Task: estimate the DFT-LDA result for Al₂Ir in P4/mmm.
Answer: density of states N(E) averaged over approximately EF ± 0.4 eV 0.323 states/eV per atom

Q: What does WC give for BeCu in R-3m?
A: The density of states N(E) averaged over approximately EF ± 0.4 eV is 0.226 states/eV per atom.

Q: What does rSCAN give for Nb in Im-3m (remark: doubtful)?
A: The density of states N(E) averaged over approximately EF ± 0.4 eV is 1.311 states/eV per atom.

Q: What does DFT (PBE) give for TaTiC₂ in P4/mmm (1/1 superlattice) (remark: doubtful)?
A: The density of states N(E) averaged over approximately EF ± 0.4 eV is 0.298 states/eV per atom.

Task: estimate the AM05 result for titanium diselenide in Pbcn.
Answer: density of states N(E) averaged over approximately EF ± 0.4 eV 0.426 states/eV per atom

Task: estimate the DFT (PBE) result for HfTiN2 in P4/mmm (1 + 1 superlattice).
Answer: density of states N(E) averaged over approximately EF ± 0.4 eV 0.420 states/eV per atom, orientationally averaged unscreened plasma frequency 7.777 eV, ab-plane unscreened plasma frequency 7.787 eV, intraband plasma frequency ωp (E ∥ c) 7.758 eV, product of resistivity and electron mean free path, averaged over directions 6.324 10⁻¹⁶ Ω m² and resistivity–mean free path product in the basal plane 6.376 10⁻¹⁶ Ω m²

Q: What does r2SCAN meta-GGA give for Pt3Cd in Pm-3m?
A: The density of states N(E) averaged over approximately EF ± 0.4 eV is 0.777 states/eV per atom.

Task: estimate the DFT (PBEsol) result for RuC₂ in Pmmn (using the RuB₂ cell parameters).
Answer: density of states N(E) averaged over approximately EF ± 0.4 eV 0.401 states/eV per atom, orientationally averaged unscreened plasma frequency 6.696 eV and product of resistivity and electron mean free path, averaged over directions 7.557 10⁻¹⁶ Ω m²

Task: estimate the DFT (PBEsol) result for rock-salt niobium monocarbide in Fm-3m.
Answer: density of states N(E) averaged over approximately EF ± 0.4 eV 0.359 states/eV per atom, orientationally averaged unscreened plasma frequency 7.567 eV and product of resistivity and electron mean free path, averaged over directions 7.099 10⁻¹⁶ Ω m²

Task: estimate the DFT (PBEsol) result for CoNiAl₂ in P4/mmm.
Answer: density of states N(E) averaged over approximately EF ± 0.4 eV 0.582 states/eV per atom, spin polarization ratio near the Fermi energy 0.29 %, largest on-site spin moment 0.223 μ_B and energy relative to the composition-weighted average of NiAl and CoAl in their Pm-3m forms 19.94 meV atom⁻¹

Q: What does DFT-LDA give for B2 ruthenium aluminide?
A: The density of states N(E) averaged over approximately EF ± 0.4 eV is 0.731 states/eV per atom.

Q: What does PBE+SOC give for rock-salt titanium nitride?
A: The density of states N(E) averaged over approximately EF ± 0.4 eV is 0.404 states/eV per atom.

Task: estimate the r2SCAN meta-GGA result for Na5Mg in P-62m.
Answer: density of states N(E) averaged over approximately EF ± 0.4 eV 0.457 states/eV per atom and ΔH_mix from the P63/mmc end members Na and Mg 66.85 meV atom⁻¹

Task: estimate the DFT (PBEsol) result for AgRh₃ in Pm-3m (remark: doubtful).
Answer: density of states N(E) averaged over approximately EF ± 0.4 eV 1.594 states/eV per atom

Task: estimate the DFT (PBE) result for copper in Fm-3m.
Answer: density of states N(E) averaged over approximately EF ± 0.4 eV 0.324 states/eV per atom

Task: estimate the DFT (PBEsol) result for MgZn in Pmma.
Answer: density of states N(E) averaged over approximately EF ± 0.4 eV 0.279 states/eV per atom, arithmetic mean of the Voigt and Reuss shear moduli 19.19 GPa, VRH Young's modulus 51.74 GPa, highest phonon frequency at q = 0 for the cell used in the calculation 279.3 cm^-1, Poisson's ratio νH in the Hill approximation 0.348 and speed of sound (longitudinal, polycrystalline) 4.356 km s⁻¹